- VSbSe4 [C2/m]: r2SCAN+rVV10 theoretical smallest valence-to-conduction band separation at the same k-point 0.31 eV, theoretical Eg^SOC 0.15 eV
- InAu2Pd8 [C2/m]: DFT (r2SCAN) mean Bader basin volume V_Bader of Pd 15.5 Å^3, mean Bader basin volume V_Bader of Au 17.3 Å^3, mean Bader basin volume V_Bader of In 14.2 Å^3
- ZnTmCsS3 [Cmcm]: r2SCAN+rVV10 (remark: 4f levels left out) convex hull distance ΔE_hull 0.0 meV/atom, theoretical density 4.93 g/cm^3
- FeMg2Na2H8 [Pbam]: r2SCAN shifted to the HSE06 gap photon energy hν at the 1 per micron onset of direct absorption 4.39 eV, theoretical E_onset − Eg 0.36 eV, photon energy hν at the 10 per micron onset of direct absorption 6.23 eV, 589 nm absorption coefficient due to k-conserving transitions 0.00 per μm, theoretical maximum power conversion efficiency of a 0.5 μm thick solar cell from direct absorption 0.0 %
- V8Rh [I4/mmm]: DFT (r2SCAN) total magnetic moment per atom 0.05 Bohr magnetons per atom
- MgLi4Br6 [Cc]: r2SCAN+rVV10 Li–Br nearest-neighbor distance 2.45 Å, Mg–Br nearest-neighbor distance 2.47 Å
- RhGaCuO4 [P4122]: r2SCAN+U EFG tensor eigenvalue Vzz for Cu -19.2 ×10²¹ V/m², copper electric field gradient (EFG) asymmetry parameter 0.01, absolute value of eQV_zz/h at the copper nucleus 102 MHz, highest nuclear quadrupole resonance frequency of copper 51.0 MHz, EFG tensor eigenvalue Vzz for Ga 2.06 ×10²¹ V/m², gallium electric field gradient (EFG) asymmetry parameter 0.99
- PtPd5As [P4/mmm]: DFT (r2SCAN) hyperbolic bandwidth 0.00 eV, interband ε2 averaged over 800–2500 nm 45
- rhombohedral CoZrF6 [R-3]: r2SCAN+U paramagnetic Curie–Weiss temperature -4.5 K
- C11H7ClO3 [P-1]: r2SCAN+rVV10 convex hull distance ΔE_hull 261 meV/atom, cohesive energy of the solid 5.30 eV/atom, theoretical density 1.67 g/cm^3
- Cu2GdLaO2Te2 [P4mm]: DFT (r2SCAN) in-plane (ab) hole effective mass 0.42 m_e, c-axis hole effective mass 2.2 m_e
- Ce2At3Br3 [P-6]: r2SCAN+rVV10 Ce–Br nearest-neighbor distance 3.07 Å, Ce–At nearest-neighbor distance 3.35 Å
- Ta4YC4 [I4/m]: DFT (r2SCAN) interband ε2 averaged over 800–2500 nm 32
- InTl2Fr [P21/m]: DFT (r2SCAN) EFG tensor eigenvalue Vzz for Fr -15.5 ×10²¹ V/m², francium electric field gradient (EFG) asymmetry parameter 0.30, EFG tensor eigenvalue Vzz for In 6.97 ×10²¹ V/m², indium electric field gradient (EFG) asymmetry parameter 0.80, absolute value of eQV_zz/h at the indium nucleus 130 MHz, highest nuclear quadrupole resonance frequency of indium 20.5 MHz
- EuZnAsH [P3m1]: DFT (r2SCAN) ab-plane effective electron mass 0.23 m_e, electron effective mass along the c axis 1.8 m_e
- Al5PtCo4 [P4/mmm]: DFT (r2SCAN) K0 184 GPa